Calculated properties

Within r2SCAN, Al substituting for Ga in trigonal titanium gallium nitride (Ti₁₀Ga₆N) (P3̄1m) (16.7% Al-doped) is found to have an a-axis length of 7.586 Å, a length of lattice vector c of 5.257 Å, a ⟨d⟩ from the doped site to its 12 NNs of 2.844 Å and a change in cell volume per atom of 0.556 %. Ag substituting for Fe (site 1 of 2) in 6H-BaFeO₃ (P6₃/mmc) (substitution level 1/6) was studied in r2SCAN, where its a-axis length equals 5.692 Å, its length of lattice vector c equals 14.01 Å, its ⟨d⟩ from the doped site to its 6 NNs equals 2.247 Å and its change in cell volume per atom equals 4.954 %. Cr substituting for vanadium in D022 vanadium trialuminide (substitution level 1/9) was studied in r2SCAN, where its a-axis length equals 3.749 Å, its length of lattice vector c equals 8.219 Å, its ⟨d⟩ from the doped site to its 12 NNs equals 2.734 Å and its change in cell volume per atom equals -0.028 %. monoclinic scandium vanadium carbide (Sc₂VC₂) (C2/c) was studied in r2SCAN, where its a-axis length equals 5.406 Å, its b equals 9.755 Å, its length of lattice vector c equals 5.384 Å, its ρ_calc equals 4.033 g/cm3, its average distance from each atom to its closest neighbor equals 2.094 Å and its conventional-cell β equals 107.0 °. Within r2SCAN, trigonal In₆NP₄As (P3m1) is found to have an a-axis length of 4.100 Å and a length of lattice vector c of 20.13 Å. Within r2SCAN, W substituting for Mo in hexagonal Mo₂AsP (P6̄m2) (substitution level 1/18) is found to have an a-axis length of 3.283 Å, a length of lattice vector c of 6.535 Å, a ⟨d⟩ from the doped site to its 6 NNs of 2.503 Å and a change in cell volume per atom of 0.007 %. Within r2SCAN, Ta substituting for Cu in 3R-copper(I) aluminate (25% Ta-doped) is found to have an a-axis length of 2.838 Å, a length of lattice vector c of 17.75 Å, a ⟨d⟩ from the doped site to its 2 NNs of 1.960 Å and a change in cell volume per atom of 4.207 %. Within r2SCAN, BaSrSnGe (C2) is found to have an a-axis length of 5.092 Å, a b of 12.21 Å, a length of lattice vector c of 4.421 Å, a ρ_calc of 5.031 g/cm3, an average distance from each atom to its closest neighbor of 3.136 Å and an average bond length from Sn to its 2 closest atoms of 2.810 Å. Within r2SCAN, Ba2Pd6CuP (R-3m) is found to have an a-axis length of 6.834 Å, a length of lattice vector c of 15.28 Å, a ρ_calc of 8.125 g/cm3, an average distance from each atom to its closest neighbor of 2.531 Å and a closest atom–atom distance of 2.360 Å. tetragonal palladium aluminum germanide (Pd₇AlGe₂) (I4/mmm) was studied in r2SCAN, where its a-axis length equals 4.001 Å and its length of lattice vector c equals 19.49 Å. Within HSE06, orthorhombic Cs₂MgPb intermetallic (Cmcm) is found to have an a-axis length of 12.30 Å, a b of 9.177 Å and a length of lattice vector c of 7.040 Å. Within HSE06, rhombohedral mercury strontium oxide (HgSrO₂) (R3̄m) is found to have an a-axis length of 3.853 Å, a length of lattice vector c of 19.02 Å, a ρ_calc of 6.523 g/cm3, an average distance from each atom to its closest neighbor of 2.100 Å and an average bond length from Sr to its 6 closest atoms of 2.535 Å. Within r2SCAN, Cl substituting for O (site 1 of 3) in monoclinic calcium cobalt oxide (Ca₂Co₃O₈) (C2/m) (substitution level 1/16) is found to have an a-axis length of 10.82 Å, a b of 5.808 Å, a length of lattice vector c of 4.952 Å, a ⟨d⟩ from the doped site to its 3 NNs of 2.316 Å and a change in cell volume per atom of 3.432 %. Within r2SCAN, Hg substituting for In (site 2 of 4) in trigonal In₄Ga₂AsSb₅ (P3m1) (substitution level 1/12) is found to have an a-axis length of 4.448 Å, a length of lattice vector c of 22.26 Å, a ⟨d⟩ from the doped site to its 4 NNs of 2.765 Å and a change in cell volume per atom of -0.734 %. Within r2SCAN, Au substituting for Ru in tetragonal RuIrCo intermetallic (I4mm) (substitution level 1/9) is found to have an a-axis length of 2.684 Å, a length of lattice vector c of 10.90 Å, a ⟨d⟩ from the doped site to its 12 NNs of 2.711 Å and a change in cell volume per atom of 1.332 %. Cr substituting for Ta in Ba2LaTaO6 (R-3) (1 in 4) was studied in r2SCAN, where its a-axis length equals 6.101 Å, its length of lattice vector c equals 14.78 Å, its ⟨d⟩ from the doped site to its 6 NNs equals 1.896 Å and its change in cell volume per atom equals -1.975 %.